Relaxed structures from a DFT study of interstitial H near the interface of monoclinic ZrO2(001) on amorphous SiO2

They can include metastable forms and reference structures, such as a clean host or a free molecule. Learned potentials proposed many of the starting structures, and made any amorphous part.

A periodic cell (HO356Si78Zr100, charge +1), relaxed in HSE06:
535
Lattice="11.6852 11.6515 0 -11.4247 11.6515 0 0 0 26.6745" pbc="T T T"
O -0.926 1.835 0.134
O 0.59 4.107 0.083
O 2.934 8.691 0.129
O -3.511 8.94 0.145
O 8.058 8.897 0.144
O -8.049 11.401 0.112
O 3.499 11.385 0.118
O -0.813 13.492 0.144
O 0.706 15.751 0.096
O 3.048 20.34 0.115
O 1.244 6.781 0.247
O 6.324 15.801 0.329
O 1.364 18.418 0.285
O -5.22 15.821 0.35
O 0.626 9.357 0.538
O -8.601 13.933 0.523
O 2.93 13.919 0.544
O 0.751 20.996 0.525
O -1.77 5.303 0.613
Zr 5.794 11.466 0.631
O -3.888 11.932 0.648
O 7.674 11.92 0.637
O -1.653 16.963 0.624
Zr -5.78 11.499 0.674
O -6.049 7.07 0.792
O 5.529 7.074 0.789
Zr 3.611 6.81 0.951
Zr -1.452 9.077 1.001
Zr 3.718 18.459 0.986
Zr -1.314 20.72 1.012
Zr -3.749 4.521 1.233
Zr 0.826 2.241 1.262
Zr 0.94 13.893 1.276
Zr -3.611 16.179 1.269
Zr -2.22 12.457 1.438
Zr 9.347 12.453 1.428
Zr 4.894 14.846 1.422
Zr -6.657 14.853 1.407
Zr 0.171 5.621 1.624
Zr -9.106 10.168 1.573
Zr 2.45 10.166 1.592
Zr 0.286 17.268 1.643
Zr -4.672 8.06 1.685
Zr 6.892 8.06 1.708
O 3.675 4.935 1.798
O -10.198 11.964 1.815
O 1.349 11.961 1.825
O -3.039 14.377 1.85
O 8.51 14.367 1.822
O 3.792 16.573 1.8
O -5.646 9.814 1.899
O 5.911 9.814 1.898
O -0.798 7.411 2.036
O -0.67 19.065 2.069
O -1.357 10.794 2.433
O 10.206 10.79 2.43
O -5.919 13.124 2.385
O 5.642 13.118 2.399
O -3.754 6.216 2.458
O -3.615 17.87 2.499
O 0.929 3.8 2.582
O -8.242 8.437 2.6
O 3.318 8.43 2.612
O 1.043 15.456 2.593
O -2.846 8.733 2.726
O -0.625 1.752 2.776
O 8.711 8.732 2.763
O -7.663 11.046 2.828
O 3.886 11.036 2.847
O -0.502 13.406 2.79
O 6.491 15.699 2.842
O 1.723 6.306 2.881
O -5.058 15.703 2.872
O 1.855 17.96 2.881
O -1.104 5.173 3.284
O 1.26 9.816 3.303
O -3.228 12.231 3.313
O 8.336 12.223 3.309
O -7.87 14.521 3.251
O 3.684 14.517 3.264
O -0.991 16.824 3.304
O 1.39 21.469 3.292
O 5.937 7.647 3.523
O -5.612 7.657 3.511
Zr 2.67 4.656 3.745
Zr -1.965 7.034 3.72
Zr -11.191 11.653 3.692
Zr 0.361 11.653 3.695
Zr -4.213 13.979 3.735
Zr 7.332 13.969 3.707
Zr -6.67 9.435 3.777
Zr 4.884 9.428 3.788
Zr 2.784 16.302 3.751
Zr -1.832 18.686 3.764
Zr -7.421 12.721 4.049
Zr -2.818 10.4 4.106
Zr 8.747 10.404 4.12
Zr 4.135 12.714 4.053
Zr -0.599 3.388 4.18
Zr -5.186 5.745 4.17
Zr 1.8 8.005 4.162
Zr -0.481 15.041 4.202
Zr -5.044 17.398 4.206
Zr 1.921 19.659 4.158
O -2.616 3.067 4.524
O 4.379 5.417 4.539
O -4.839 10.131 4.487
O 6.725 10.111 4.499
O -9.466 12.443 4.459
O 2.08 12.447 4.458
O 4.495 17.088 4.507
O -0.228 7.638 4.591
O -2.494 14.714 4.567
O -0.094 19.271 4.63
O 1.316 3.678 5.149
O -3.29 5.997 5.107
O -0.94 10.654 5.076
O 10.621 10.663 5.075
O -5.535 13.002 5.065
O 6.025 12.993 5.062
O -7.896 8.338 5.186
O 3.669 8.332 5.204
O 1.429 15.329 5.152
O -3.151 17.646 5.164
O -0.293 1.484 5.39
O -2.524 8.467 5.354
O -7.124 10.815 5.391
O 4.44 10.806 5.399
O -0.175 13.135 5.395
O -4.756 15.469 5.448
O 6.798 15.461 5.4
O -2.374 20.104 5.435
O 2.117 6.122 5.477
O 2.229 17.777 5.467
O -3.21 11.428 5.947
O -7.81 13.743 5.937
O 3.742 13.728 5.933
O -0.97 4.425 5.99
O 1.376 9.068 5.953
O 8.351 11.413 5.961
O -0.854 16.085 6.012
O 1.503 20.72 5.954
O -5.559 6.667 6.058
O 6.008 6.669 6.096
Zr 1.61 1.755 6.336
Zr -3.005 4.097 6.348
Zr -0.623 8.732 6.336
Zr -5.22 11.081 6.327
Zr 6.344 11.051 6.336
Zr 1.734 13.41 6.333
Zr 3.978 6.406 6.439
Zr -2.881 15.758 6.407
Zr 4.091 18.068 6.412
Zr -0.476 20.345 6.403
Zr -1.463 12.107 6.741
Zr 10.109 12.088 6.735
Zr 5.478 14.431 6.724
Zr 0.794 5.093 6.802
Zr -3.808 7.441 6.76
Zr 3.131 9.742 6.78
Zr -8.429 9.75 6.771
Zr -6.088 14.45 6.758
Zr 0.896 16.772 6.827
Zr -3.662 19.069 6.835
O -4.785 9.234 7.129
O 2.159 11.548 7.082
O -9.397 11.557 7.096
O 4.406 4.59 7.23
O -0.124 6.92 7.219
O 6.789 9.209 7.163
O -2.38 13.94 7.209
O 9.178 13.923 7.168
O 4.526 16.229 7.163
O -0.017 18.575 7.302
O -2.945 5.74 7.727
O -0.61 10.411 7.671
O -5.202 12.749 7.704
O 6.372 12.729 7.685
O -0.478 22.043 7.681
O 1.652 3.397 7.777
O 4.021 8.037 7.814
O -7.542 8.055 7.788
O 1.767 15.059 7.758
O -2.806 17.38 7.827
O 0.105 1.321 8.021
O -2.112 8.301 7.965
O -6.73 10.628 7.984
O 4.839 10.608 7.985
O 0.238 12.963 8.017
O 7.206 15.305 7.996
O 2.478 5.955 8.125
O -4.351 15.328 8.063
O 2.603 17.626 8.085
O -1.984 19.919 8.116
O -2.579 11.772 8.55
O -0.327 4.76 8.646
O 2.027 9.397 8.561
O 9.015 11.769 8.569
O -7.153 14.123 8.591
O 4.427 14.113 8.561
O 2.138 21.054 8.55
O -4.857 7.126 8.668
O 6.697 7.1 8.747
O -0.207 16.41 8.679
Zr -10.463 11.231 8.937
Zr 1.11 11.233 8.922
Zr 8.101 13.569 8.926
Zr -1.213 6.602 8.973
Zr -5.857 8.912 8.966
Zr 5.716 8.892 9
Zr -3.474 13.572 8.968
Zr 3.447 15.895 9
Zr 3.313 4.248 9.077
Zr -1.128 18.229 9.146
Zr -2.105 9.963 9.334
Zr -6.714 12.285 9.332
Zr 4.866 12.278 9.304
Zr 0.145 2.947 9.428
Zr -4.461 5.275 9.367
Zr 9.447 9.952 9.393
Zr 0.262 14.593 9.432
Zr 2.522 7.624 9.478
Zr -4.297 16.921 9.497
Zr 2.613 19.295 9.474
O -8.721 11.937 9.729
O 2.855 11.954 9.689
O -4.099 9.592 9.782
O 7.459 9.616 9.796
O -1.865 2.541 9.926
O 0.525 7.191 9.932
O 5.232 16.586 9.851
O -1.735 14.102 9.964
O -6.326 16.605 9.963
O 0.649 18.827 9.977
O -0.221 10.242 10.222
O -0.106 21.904 10.241
O -2.583 5.547 10.325
O -4.831 12.522 10.317
O 6.762 12.547 10.282
O 1.95 3.258 10.409
O -7.149 7.832 10.402
O 4.433 7.817 10.44
O 2.13 14.87 10.358
O -1.796 8.087 10.534
O -2.444 17.07 10.456
O 0.448 1.028 10.634
O -6.364 10.313 10.569
O 5.197 10.315 10.572
O 0.607 12.665 10.644
O -4.062 14.983 10.601
O 7.524 15.032 10.559
O 2.977 17.29 10.676
O 2.788 5.639 10.788
O -1.655 19.595 10.85
O 4.484 13.298 11.103
O -7.119 13.35 11.111
O 2.135 8.887 11.159
O -2.517 11.029 11.191
O 9.034 11.05 11.201
O 2.231 20.564 11.164
O -0.119 15.58 11.311
O -0.294 4.005 11.371
O -4.87 6.248 11.381
Zr -2.329 3.703 11.627
Zr -9.117 12.899 11.608
Zr 2.483 12.88 11.582
Zr 4.829 17.636 11.618
Zr 4.719 5.948 11.739
Zr 0.15 8.429 11.661
Zr -4.436 10.538 11.664
Zr 7.122 10.548 11.666
Zr -2.171 15.335 11.658
O -4.705 17.85 11.664
Zr -3.068 7.165 11.846
Zr 6.299 13.903 11.811
Zr 0.236 19.938 11.795
Zr -7.704 9.549 11.932
Zr 3.894 9.531 11.944
Zr 10.836 11.614 11.906
Zr -0.725 11.68 11.908
Zr -5.294 13.889 11.855
Zr 1.677 16.277 12.089
Zr 1.428 4.727 12.21
O 2.994 11.196 12.307
O -3.985 8.784 12.431
O -8.518 11.247 12.364
O 7.572 8.853 12.476
O 5.188 15.593 12.508
Zr -2.949 18.777 12.542
O -6.447 15.548 12.617
O 1.608 18.545 12.615
O 1.379 6.959 12.726
O -0.407 9.963 12.721
O -0.342 21.549 12.749
O 9.833 13.335 12.844
O -2.509 5.33 12.904
O -1.193 7.345 12.913
O -4.201 12.352 12.927
O 7.379 12.359 12.911
O -1.754 13.312 12.896
O 2.733 14.574 12.904
O 2.472 2.97 12.963
O 3.986 7.731 13.037
O -7.553 7.766 13.027
O -6.074 10.613 13.14
O 5.461 10.652 13.133
O -3.783 14.754 13.101
O 7.842 14.764 13.078
O -10.739 12.266 13.248
O -2.016 16.634 13.193
O 0.785 12.223 13.323
O 3.439 17.079 13.331
O -0.83 18.742 13.284
O 3.178 5.42 13.413
O -6.694 13.256 13.642
O 5.043 13.366 13.605
Si -7.47 14.775 13.643
Si 4.188 14.852 13.584
Si 2.861 18.574 13.634
Si 2.698 6.945 13.679
Si -3.16 13.381 13.706
Si 8.437 13.372 13.678
O 0.592 16.444 13.699
O 0.001 5.055 13.835
Si -1.305 5.983 13.817
Si -0.754 17.247 14.034
Si 5.215 11.811 14.238
Si -6.401 11.717 14.281
O 1.721 21.519 14.336
O 1.652 9.778 14.357
O -3.129 18.752 14.547
Si 0.812 11.211 14.574
Si -10.726 11.333 14.559
O 3.839 11.526 14.975
O -2.107 6.415 15.146
O 10.877 11.065 15.134
O -7.634 11.178 15.13
O 4.111 15.205 15.117
O 2.429 19.103 15.103
O 2.425 7.417 15.195
O -0.661 10.803 15.169
O -7.537 15.129 15.176
O -3.227 13.348 15.326
O 8.353 13.315 15.294
O -5.291 11.914 15.423
O 6.289 11.863 15.43
O -0.885 16.998 15.637
Si 1.779 20.502 15.615
H -0.275 4.374 15.69
Si 1.889 8.857 15.693
O -9.927 11.981 15.829
O 9.105 9.236 15.916
O 1.548 11.835 15.911
Si -2.949 19.379 16.015
O 0.26 20.406 16.148
O -2.085 8.79 16.236
Si -0.897 21.563 16.229
Si 3.013 11.27 16.32
Si -4.519 13.018 16.298
Si 7.072 12.985 16.282
Si -0.812 9.749 16.389
Si -8.628 11.178 16.386
O -0.794 4.199 16.484
Si -2.522 7.253 16.461
O 0.477 8.749 16.452
O 6.167 14.321 16.517
O 2.949 9.667 16.608
O -5.427 14.355 16.561
Si -6.836 15.189 16.621
Si 4.801 15.206 16.569
O 7.017 7.767 16.687
O -8.989 9.619 16.716
O -4.096 7.374 16.809
O 4.671 5.119 16.922
O 5.03 16.761 16.894
O -2.035 18.606 17.139
Si -0.871 17.486 17.185
O 0.606 18.066 17.54
O 3.66 12.002 17.584
O 3.703 14.623 17.592
Si -0.77 5.212 17.729
O -1.82 6.453 17.663
O -6.505 7.635 17.692
O -0.935 10.603 17.725
O 10.566 10.607 17.674
O -8.036 11.905 17.682
O -4.138 12.325 17.704
O 7.443 12.352 17.715
O -7.876 14.536 17.657
O 0.685 5.901 17.91
O 4.804 7.648 17.916
Si -4.976 8.144 17.941
O -4.748 9.741 17.883
Si 6.304 8.3 18.017
O 6.536 9.892 18.033
Si 4.644 17.795 18.076
Si 4.464 6.08 18.21
O -1.131 16.396 18.404
O 3.071 17.8 18.398
Si -8.276 13.26 18.544
Si 3.321 13.322 18.457
Si -4.294 11.057 18.729
Si 7.223 11.143 18.799
O 1.76 13.274 18.83
O 3.033 5.956 18.917
Si 1.547 18.051 18.858
O 1.613 1.7 19.016
O -1.127 4.349 19.047
Si 10.306 10.817 19.249
O -5.866 17.156 19.24
Si 1.493 6.228 19.267
Si -1.254 10.767 19.285
O 5.495 17.267 19.348
O -4.575 7.672 19.45
O 6.911 7.752 19.428
O -2.863 10.84 19.463
O 8.688 10.859 19.454
O 1.446 19.451 19.628
O 1.312 7.763 19.714
O 4.265 13.339 19.748
O -5.438 11.318 19.841
O -0.516 12.106 19.765
O 11.049 12.161 19.765
O -7.273 13.231 19.791
O 6.142 11.476 19.949
Si -0.417 16.084 19.866
O 0.98 16.912 19.857
Si 0.688 13.135 20.039
O -0.622 9.521 20.102
O -0.433 21.247 20.064
O -0.045 14.552 20.153
Si -4.943 18.052 20.197
Si 0.611 1.416 20.263
Si -5.097 6.375 20.26
O 0.902 5.264 20.437
Si -0.405 4.295 20.492
O -3.666 17.162 20.525
O -3.841 5.425 20.597
Si 0.819 8.986 20.617
O -9.489 10.059 20.583
O 1.941 10.172 20.563
Si 0.974 20.633 20.586
Si -6.372 12.289 20.735
O 0.035 2.796 20.838
Si 5.107 12.407 20.757
O -1.335 16.465 21.157
O 1.52 12.634 21.356
O 5.622 6.719 21.543
O -9.953 12.419 21.477
O -5.344 13.26 21.526
O -1.467 4.766 21.612
O -5.89 6.764 21.631
O 3.976 11.578 21.613
O 6.093 13.358 21.602
Si -9.043 11.105 21.749
Si 2.369 11.276 21.69
O -7.448 11.45 21.652
Si -2.819 16.603 21.766
Si -3.027 4.957 21.917
O -6.027 15.764 22.036
O 5.489 15.833 22.131
O 0.76 20.16 22.128
O 0.66 8.538 22.167
O -3.5 15.183 22.265
Si -5.009 14.561 22.42
O 7.991 15.196 22.418
Si 6.476 14.612 22.519
Si 5.186 5.607 22.633
Si 5.284 17.33 22.715
O -2.9 17.74 22.942
O -3.165 6.163 23.006
O 1.885 10.639 23.125
O 3.683 5.749 23.155
O -9.513 10.441 23.171
O 3.767 17.462 23.193
Si 0.863 9.404 23.513
Si 1.029 20.96 23.508
O -5.319 14.051 23.939
O -5.283 17.43 23.931
O -0.559 9.935 24.045
O 6.202 14.062 24.02
O -5.506 5.835 24.058
Si -3.901 18.201 24.147
O -0.348 21.595 24.053
Si -4.118 6.604 24.24
O 1.734 4.753 24.439
O 7.26 8.126 24.368
O -4.371 8.179 24.424
O -1.197 12.349 24.436
O 10.379 12.336 24.433
O 1.849 16.394 24.443
O -0.157 2.982 24.51
O -3.103 10.407 24.539
O 8.509 10.352 24.529
O -0.032 14.623 24.517
Si 3.279 5.156 24.614
Si 3.379 16.827 24.643
O 1.4 8.448 24.697
O -7.849 13.045 24.66
O 3.669 13.051 24.685
O 1.49 19.965 24.691
O -0.779 5.479 24.881
Si -1.595 10.833 24.877
Si 10.007 10.812 24.875
Si -6.57 14.045 24.945
O -0.64 17.123 24.886
Si 4.936 14.055 24.993
O -7.245 15.503 24.982
O 4.268 15.515 25.015
Si 0.367 4.376 25.153
Si 0.492 16.014 25.165
Si -0.327 1.604 25.288
Si 7.453 9.421 25.346
Si -0.212 13.25 25.303
Si -4.147 9.482 25.373
O -3.208 17.655 25.522
O -3.369 6.038 25.582
O 6.132 10.258 25.736
O -10.257 12.696 25.744
O 3.537 6.197 25.776
O -5.466 10.309 25.764
O 1.274 12.677 25.765
O 3.628 17.858 25.81
Si -1.773 6.211 25.921
Si -1.636 17.854 25.92
O -1.332 7.728 26.112
Si -8.624 12.722 26.052
Si 2.905 12.708 26.076
O -1.189 19.368 26.123
Si 1.433 8.267 26.293
Si 1.552 19.885 26.294
O -6.149 13.481 26.425
O -1.466 10.826 26.496
O 10.102 10.816 26.498
O 5.369 13.463 26.456
